According to GGA-PBEsol, the (100) surface of ZrNi4Sn (F-43m) (no spin) has an electron work function of 3.93 eV.
At the r2SCAN+rVV10 level, a neutral vacant Ga site in GaAgTe2 (I-42d, no. 122) shows a change in total cell magnetization due to one vacancy of 0.00 μB.
At the r2SCAN meta-GGA level, a Pd5YP(112) slab (P4/mmm, no. 123) shows a surface energy of 1.33 J m⁻².
According to HSE06+D3, Bi2Te3 (R-3m, no. 166) has a magnetic moment of 0.00 Bohr magnetons per atom.
According to HSE06 hybrid DFT, In2MgGe3Te2 (C2, no. 5) has a calculated band gap of 0.83 eV.
According to r2SCAN meta-GGA, ordered Ge0.75Si0.25O2 (P3221, no. 154) has an average volume per atom of 13.3 Å³/atom.
At the HSE06+D3 level, Zr2HfSe6 (P-3m1, no. 164) (remark: relaxed again to a c axis 7% shorter than its try's) shows a bulk modulus K at the HSE06 level of 43 GPa, a shear modulus calculated with the HSE06 hybrid functional of 32 GPa and an elastic modulus E at the HSE06 level of 77 GPa.
According to r2SCAN+rVV10, a S interstitial in ordered Mg0.5Cd0.5Te0.25Se0.75 (C2, no. 5) has a S binding energy (one added atom) of -0.80 eV, a lattice volume expansion due to a single sulfur interstitial of 16.4 Å^3 and a net cell magnetic moment change ΔM for one added S atom of 0.00 μB.
At the r2SCAN meta-GGA level, TaCuO3 (C2/m, no. 12) shows an E_form of -2.28 eV per atom.
At the r2SCAN+rVV10 level, Sn3Sb4 (R-3m, no. 166) shows a density ρ of 6.85 g/cm³, an E_hull (compound itself excluded from the hull) of 19 meV atom⁻¹, an E_coh of 3.08 eV per atom and a DOS at the Fermi level of 0.33 per eV per atom.
According to r2SCAN+rVV10, a GaPt4BaGe(131) slab (Cmmm, no. 65) has a surface energy of 1.18 J m⁻².
At the r2SCAN meta-GGA level, BiSc2Se (P63/mmc, no. 194) shows a density ρ of 6.65 g/cm³, an E_hull (compound itself excluded from the hull) of 28 meV atom⁻¹, an E_coh of 4.53 eV per atom and a DOS at the Fermi level of 0.64 per eV per atom.
According to r2SCAN+U, CrRbF6 (R-3, no. 148) has a shear modulus of 9 GPa and a Young's modulus of 24 GPa.
According to r2SCAN+rVV10, the (101) surface of YPdZn (Pnma) has a surface energy of 1.44 J m⁻².
According to r2SCAN+rVV10, AlIn2AgSb2Te2 (P-4m2, no. 115) has a density ρ of 5.49 g/cm³, an E_hull (compound itself excluded from the hull) of 37 meV atom⁻¹ and an E_coh of 3.11 eV per atom.
At the r2SCAN+U+rVV10 level, V5MgO10 (P1, no. 1) shows a shear modulus of 77 GPa and a Young's modulus of 199 GPa.